{"compound": "H-covered Si(001)-2×1", "system": "band of the antisymmetric B-H stretch of BH2 bonded to two Si (one mode per cell) at the reacting site after the step BH3(g) + H* → BH2* + H2(g) (at a surface Si atom), 2.4 nm² cell", "method": "rev-vdW-DF2", "remark": "not checked against measurements; the product may have lower forms", "infrared intensity (per cell, field normal to the surface) [km/mol]": 0.0}
{"compound": "Q³ α-cristobalite SiO₂(101) surface (4.9 SiOH nm⁻²)", "system": "band of the Si-O stretch of OH bonded to Si (mixed with the motion of the slab's own bonds; 2 modes per cell) at the reacting site after the step O-H* + HfBr4 → O-HfBr3* + HBr, 1.6 nm² cell", "method": "GGA-PBEsol", "remark": "not checked against measurements; the product may have lower forms; rough, from few k-points", "infrared intensity (per cell, summed over both in-plane directions) [km/mol]": 83}